Computed values

orthorhombic LaFe2AlO6 (space group Imm2, No. 44) | CHGNet 0.3.0 (machine-learned potential) | mean atomic volume: 11.3 Å³ per atom